First-principles data

formula  space group  case  theory  remark  principal ¹⁴N hyperfine value (smallest in size) [MHz]  principal ¹⁴N hyperfine value (middle in size) [MHz]  principal ¹⁴N hyperfine value (largest in size) [MHz]  core-polarization part of the isotropic ¹⁴N hyperfine coupling [MHz]
h-BN  P63/mmc  B on N's site next to Si on B's site, at the measured lattice, charge 0, spin 1/2, about Cs symmetry, nucleus: N with 3 B at 1.43 to 1.46 Å, 2.73 Å from the atom with the most spin, mean of 2 alike  HSE06  -  -0.70  -1.06  1.59  -0.79
wurtzite AlN  P63mc  Ge on Al's site next to Ge on Al's site, charge +1, spin 1/2, about Cs symmetry, nucleus: N with 3 Al at 1.87 to 1.91 Å and 1 Ge at 1.96 Å, 1.96 Å from the atom with the most spin  HSE06  this charge is never the stable one  56.9  57.1  74.9  -4.88
monoclinic hafnium dioxide  -  nitrogen–niobium defect pair (N_O–Nb_Hf), charge +1, spin 1/2, on the O site with 3 Hf at a mean 2.08 Å, about C1 symmetry, nucleus: N with 1 Nb at 2.01 Å and 2 Hf at 2.17 to 2.23 Å, part of the defect and with the most spin  HSE06  this charge is never the stable one  -17.0  -17.3  91.3  -37.1
beta-Si3N4  P63/m  Si on N's site next to Si on N's site, charge +1, spin 1/2, on the N site with 3 Si at a mean 1.73 Å and the N site with 3 Si at a mean 1.73 Å, about C3 symmetry, nucleus: N with 3 Si at 1.71 to 1.73 Å, 5.42 Å from the atom with the most spin, mean of 3 alike  HSE06  this charge is never the stable one  0.40  0.41  0.85  -0.12
sinoite (disilicon dinitride oxide)  -  boron–nitrogen defect pair (B_Si–N_O), charge +1, spin 1/2, about C1 symmetry, nucleus: N with 1 N at 1.53 Å and 1 Si at 1.75 Å, part of the defect and with the most spin  HSE06  -  -20.3  -22.7  106  -42.6
hafnium zirconate (HfZrO4)  Pc, no. 7  nitrogen–tantalum defect pair (N_O–Ta_Hf), polar orthorhombic phase, Hf and Zr in alternate (001) planes, charge +1, spin 1/2, on the O site with 2 Hf and 1 Zr at a mean 2.11 Å, about C1 symmetry, nucleus: N with 1 Ta at 2.00 Å, 1 Hf at 2.25 Å and 1 Zr at 2.28 Å, part of the defect and with the most spin  HSE06  this charge is never the stable one  -15.3  -16.4  95.0  -38.0
wurtzite GaN  P63mc  Fe on Ga's site next to interstitial Be, charge +2, spin 5/2, about Cs symmetry, nucleus: N with 1 Fe at 1.95 Å and 3 Ga at 1.95 to 1.96 Å, 1.95 Å from the atom with the most spin, mean of 2 alike  HSE06  -  3.74  3.95  6.99  -1.73
ZrSiO4  I41/amd  F on O's site next to N on O's site, charge -1, spin 1/2, about Cs symmetry, nucleus: N with 1 Si at 1.63 Å and 2 Zr at 2.06 to 2.15 Å, part of the defect, 4.63 Å from the atom with the most spin  HSE06  this charge is never the stable one  0.06  -0.08  -0.08  0.02